Computed values

Compound & Space group & System & Theory & Strain normal to the (0001) plane [%] \\
\hline
GaIn$_3$O$_6$ & #146 & +1% biaxial strain in the (0001) plane & GGA-PBE & -0.901 \\
Ge$_5$Si$_3$ & #156 & +2% biaxial strain in the (0001) plane & GGA-PBE & -0.627 \\
Ga$_4$S$_3$Se & #156 & +2.4% biaxial strain in the (0001) plane & PBE+D3(BJ) & -1.370 \\
Co$_2$Ni$_2$RuSi$_{10}$ & #160 & +2.4% biaxial strain in the (0001) plane & GGA-PBEsol & -2.077 \\
Na3As-type trisodium antimonide & - & +0.8% biaxial strain in the (0001) plane & GGA-PBEsol & -0.149 \\
Cu$_2$NiS$_8$Ti$_3$ & #166 & +1.6% biaxial strain in the (0001) plane & GGA-PBE & -1.301 \\
Li$_2$NbO$_6$Ta & #146 & +1% biaxial strain in the (0001) plane & GGA-PBE & -0.554 \\
Ag5InAsO6 & P312 & +0.5% biaxial strain in the (0001) plane & GGA-PBEsol & -0.374 \\
NaLiS2 & P3m1 & +1% biaxial strain in the (0001) plane & GGA-PBEsol & -0.324 \\
BrPTi$_2$ & #187 & +2% biaxial strain in the (0001) plane & GGA-PBE & -1.100 \\
C$_6$Si$_5$Sn & #156 & +2.25% biaxial strain in the (0001) plane & GGA-PBE & -0.473 \\
AlCu$_2$InO$_4$ & #164 & -0.8% biaxial strain in the (0001) plane & GGA-PBEsol & 0.402 \\
NbS$_3$Se$_2$Ta$_2$Te$_3$W & #156 & -3% biaxial strain in the (0001) plane & rVV10 & 1.223 \\
Lu$_2$Ni$_{12}$P$_7$ & #174 & +4.5% biaxial strain in the (0001) plane & GGA-PBEsol & -4.893 \\
ReSnS$_2$Se$_2$ & #156 & +1.5% biaxial strain in the (0001) plane & PBE+D3(BJ) & -0.868 \\
Al$_3$In$_5$N$_8$ & #156 & -0.8% biaxial strain in the (0001) plane & GGA-PBE & 0.475 \\
BrIPb & #160 & -1.2% biaxial strain in the (0001) plane & rev-vdW-DF2 & 1.323 \\
Al$_2$As$_6$Ga$_3$In & #157 & +1.6% biaxial strain in the (0001) plane & GGA-PBEsol & -0.689 \\
AlCd$_2$In$_3$O$_8$ & #166 & +2.4% biaxial strain in the (0001) plane & GGA-PBE & -1.865 \\
MgO$_5$Zn$_4$ & #160 & +3% biaxial strain in the (0001) plane & GGA-PBE & -2.175 \\
SiNb2N3 & P-3m1 & -2.4% biaxial strain in the (0001) plane & GGA-PBE & 1.180 \\
phosphorus(III) bromide (PBr$_3$) & #173 & +0.5% biaxial strain in the (0001) plane & r2SCAN+D3(BJ) & -0.618 \\
Mo3Si5C8 & P3m1 & +0.75% biaxial strain in the (0001) plane & r²SCAN & -0.364 \\
cesium manganese triiodide (CsMnI$_3$) & #194 & +1% biaxial strain in the (0001) plane & r²SCAN & -0.289 \\
germanium carbide (GeC) & #156 & -1.5% biaxial strain in the (0001) plane & r²SCAN & 0.330 \\
AlGaSb$_2$ & #160 & +2% biaxial strain in the (0001) plane & GGA-PBEsol & -1.057 \\
MgO$_6$Zn$_5$ & #156 & +1% biaxial strain in the (0001) plane & GGA-PBE & -0.962 \\
Cu$_2$GaO$_4$Sc & #149 & -1.5% biaxial strain in the (0001) plane & GGA-PBEsol & 0.787 \\
anti-CdI2-type ditantalum carbide & - & -1% biaxial strain in the (0001) plane & GGA-PBEsol & 0.577 \\
Ag$_2$CoCu$_2$ & #160 & +1% biaxial strain in the (0001) plane & GGA-PBEsol & -0.806 \\
Cu$_4$Ga$_3$InO$_8$ & #164 & -3% biaxial strain in the (0001) plane & GGA-PBE & 1.384 \\
CoNi$_2$Si$_6$ & #164 & +0.5% biaxial strain in the (0001) plane & GGA-PBE & -0.237 \\